Ni(Fe) (next to 8 Co and 6 Fe) in Fe₆Co₅Pt in P3̄m1 (sublattice concentration 1/18) was studied in r2SCAN, where its lattice constant a equals 4.067 Å, its lattice constant c equals 9.975 Å, its mean distance from the doped site to its 14 nearest neighbours equals 2.639 Å and its change in volume per atom equals -0.352 %.
A neutral In vacancy (site 2 of 4) in In4Ga2Se5S in P3m1 (36-atom cell, from the pure elements) was studied in LDA (remark: doubtful: it includes the strain energy of another functional's geometry), where its defect formation energy equals 2.40 eV.
The (11-20) surface of RuCo2Ni in P-6m2 (5.1 Å film) was studied in HSE06 (remark: doubtful: the cells may be in different spin or electronic states, so their differences needn't come from the stated change), where its density of states within about 0.2 eV of the Fermi level equals 0.306 states/eV per atom and its spin polarisation near the Fermi level equals -22.97 %.
The (010) surface of RbBi2Br7 in P-1 (9.1 Å film) was studied in vdW-DF3-opt1 (remark: doubtful: it includes the strain energy of another functional's geometry), where its surface energy equals 0.13 J/m².